First-principles data

Task: estimate the PET-OMat-S (machine-learned potential) result for the neutral Hg vacancy in ordered Hg0.5Zn0.5S0.5Se0.5 in R3m (28-site supercell, all Δμ = 0 relative to the elemental phases).
Answer: defect formation enthalpy ΔH_f 2.3 eV

Task: estimate the MACE-MPA-0 (machine-learned potential) result for the neutral O vacancy in Na3SbO3 in I-43m (28-site supercell, all Δμ = 0 relative to the elemental phases).
Answer: defect formation enthalpy ΔH_f 4.3 eV

Task: estimate the vdW-DF-cx result for neutral B in an interstitial position in Mo3VN4 in P-3m1 (32-site supercell, all Δμ = 0 relative to the elemental phases) (remark: doubtful: it includes the strain energy of another functional's geometry).
Answer: defect formation enthalpy ΔH_f 4.0 eV

Q: What does SCAN give for the neutral Al vacancy (next to 2 Ag and 10 Al) in Al3Ag in Cmmm (32-atom cell, Ag-rich growth conditions) (remark: doubtful: it includes the strain energy of another functional's geometry)?
A: The defect formation enthalpy ΔH_f is 0.7 eV.

Task: estimate the PBE result for a neutral S vacancy (site 1 of 4) in WMo3S8 in Pmm2 (24-atom cell, from the pure elements) (remark: doubtful: it includes the strain energy of another functional's geometry).
Answer: defect formation enthalpy ΔH_f 2.7 eV

Task: estimate the PBE+D3(BJ) result for a neutral S-on-Se antisite defect (site 5 of 5) in ordered W0.25Mo0.75S0.75Se1.25 in P3m1 (36-site supercell, all Δμ = 0 relative to the elemental phases).
Answer: defect formation enthalpy ΔH_f -0.5 eV

Q: What does LDA give for a neutral Sn-on-Si antisite defect (next to 1 Ge, 2 Si and 1 Sn) in ordered Sn0.125Ge0.125Si0.75 in P-42m (32-site supercell, all Δμ = 0 relative to the elemental phases) (remark: doubtful: it includes the strain energy of another functional's geometry)?
A: The defect formation enthalpy ΔH_f is 0.0 eV.

Task: estimate the PBEsol result for neutral Cu in an interstitial position in ordered BaZr0.5Ti0.5O3 in Cm (30-site supercell, all Δμ = 0 relative to the elemental phases) (remark: doubtful).
Answer: defect formation enthalpy ΔH_f 4.5 eV

Task: estimate the PET-OMAD-S (machine-learned potential) result for a neutral Se vacancy (next to 3 W) in TaWSe2Te2 in P3m1 (24-atom cell, from the pure elements) (remark: doubtful: it includes the strain energy of another functional's geometry).
Answer: defect formation enthalpy ΔH_f 3.8 eV

Q: What does PBE give for the neutral P vacancy in Ga2CaP2 in P63/mmc (30-site supercell, all Δμ = 0 relative to the elemental phases)?
A: The defect formation enthalpy ΔH_f is 2.8 eV.

Task: estimate the SevenNet-0 (machine-learned potential) result for the neutral Y vacancy in Y2PCl3 in P4/mmm (24-site supercell, all Δμ = 0 relative to the elemental phases).
Answer: defect formation enthalpy ΔH_f 5.5 eV

Q: What does PBEsol give for a neutral native Y interstitial in YSe in I4/mmm (biaxially strained by -2% in the (001) plane, supercell of 32 atoms, yttrium-rich)?
A: The defect formation enthalpy ΔH_f is 6.4 eV.

Q: What does LDA give for the neutral In vacancy (4-fold site) in a sheet of In2ZnS4 (28-site supercell, all Δμ = 0 relative to the elemental phases)?
A: The defect formation enthalpy ΔH_f is 3.3 eV.

Q: What does PBEsol give for a neutral Si-on-Ge antisite defect (next to 4 Si) in SnSi2CGe2 in P3m1 (24-site supercell, all Δμ = 0 relative to the elemental phases)?
A: The defect formation enthalpy ΔH_f is -0.1 eV.

Q: What does LDA give for the neutral Bi vacancy (next to 4 Se and 2 Te) in a sheet of BiSbSeTe2 (20-site supercell, all Δμ = 0 relative to the elemental phases) (remark: doubtful: it includes the strain energy of another functional's geometry)?
A: The defect formation enthalpy ΔH_f is 3.1 eV.

Q: What does PET-OMat-S (machine-learned potential) give for neutral H in an interstitial position in In2Ru in Fddd (24-atom cell, In-rich growth conditions)?
A: The defect formation enthalpy ΔH_f is 0.4 eV.

Q: What does PBE give for a neutral O interstitial in MgMn3F8 in Immm (24-atom cell, from the pure elements) (remark: doubtful)?
A: The defect formation enthalpy ΔH_f is 0.5 eV.

Q: What does PET-OMat-S (machine-learned potential) give for a neutral Mo-on-W antisite (site 1 of 3) in W3MoS8 in Pmm2 (24-atom cell, from the pure elements) (remark: doubtful: it includes the strain energy of another functional's geometry)?
A: The defect formation enthalpy ΔH_f is -0.2 eV.

Task: estimate the PET-OMat-S (machine-learned potential) result for a neutral Mo-on-vanadium antisite defect in MoVN2 in P-3m1 (36-site supercell, all Δμ = 0 relative to the elemental phases).
Answer: defect formation enthalpy ΔH_f 1.3 eV

Q: What does LDA give for the neutral N vacancy (site 1 of 4) in GeSi2N4 in Cc (28-site supercell, all Δμ = 0 relative to the elemental phases) (remark: doubtful: it includes the strain energy of another functional's geometry)?
A: The defect formation enthalpy ΔH_f is 4.9 eV.

Task: estimate the MACE-MPA-0 (machine-learned potential) result for the neutral Zn vacancy (site 1 of 2) in ordered Cd0.25Hg0.25Zn0.5S in P3m1 ((0001) biaxial strain ε = +2.4%, 32-atom cell, relative to the pure elements).
Answer: defect formation enthalpy ΔH_f 3.0 eV

Task: estimate the MS2 result for a neutral Zn-on-Cd antisite defect (site 2 of 2) in ordered Cd0.4Zn0.6S0.8Se0.2 in Cm (30-site supercell, all Δμ = 0 relative to the elemental phases) (remark: doubtful: it includes the strain energy of another functional's geometry).
Answer: defect formation enthalpy ΔH_f -0.2 eV

Task: estimate the PBE result for the neutral Sr vacancy in NbRuSr2O6 in I4/m (30-site supercell, all Δμ = 0 relative to the elemental phases).
Answer: defect formation enthalpy ΔH_f 4.6 eV

Q: What does PET-OMat-S (machine-learned potential) give for the neutral As vacancy in ordered InP0.5As0.5 in P-4m2 (32-site supercell, all Δμ = 0 relative to the elemental phases)?
A: The defect formation enthalpy ΔH_f is 2.1 eV.

Q: What does PET-OMat-S+D3(BJ) (machine-learned potential) give for a neutral S-on-Se antisite (site 1 of 2) in WSeS in C2/m (24-atom cell, from the pure elements)?
A: The defect formation enthalpy ΔH_f is -0.6 eV.

Q: What does r2SCAN give for the neutral Nb vacancy in Heusler AlRu2Nb (32-site supercell, all Δμ = 0 relative to the elemental phases)?
A: The defect formation enthalpy ΔH_f is 5.1 eV.

Q: What does LDA give for neutral N in an interstitial position in Co3PdSi8 in Cmmm (24-site supercell, all Δμ = 0 relative to the elemental phases)?
A: The defect formation enthalpy ΔH_f is 1.0 eV.

Task: estimate the LDA result for a neutral Si vacancy (next to 1 Ge and 3 Si) in Sn6Ge3Si5 in P1 (28-atom cell, from the pure elements) (remark: doubtful: it includes the strain energy of another functional's geometry).
Answer: defect formation enthalpy ΔH_f 2.3 eV

Q: What does PET-MAD-S 1.6 (machine-learned potential) give for a neutral Sn-on-Si antisite defect in SnSi2Ge3 in I-4m2 ((001) biaxial strain ε = +1%, 54-atom cell, relative to the pure elements)?
A: The defect formation enthalpy ΔH_f is 0.1 eV.

Q: What does MACE-MPA-0 (machine-learned potential) give for the neutral Mg vacancy (site 1 of 2) in Zn2MgO3 in P1 (24-site supercell, all Δμ = 0 relative to the elemental phases)?
A: The defect formation enthalpy ΔH_f is 7.3 eV.

Q: What does PBEsol give for a neutral native P interstitial in AlGa5P3Sb3 in P3m1 (36-site supercell, all Δμ = 0 relative to the elemental phases) (remark: doubtful: it includes the strain energy of another functional's geometry)?
A: The defect formation enthalpy ΔH_f is 1.3 eV.

Task: estimate the PBE result for a neutral Si vacancy (next to 4 Ge, 1 Mo, 1 Si and 4 W) in W2MoGe2Si4 in Imm2 (27-atom cell, from the pure elements).
Answer: defect formation enthalpy ΔH_f 2.1 eV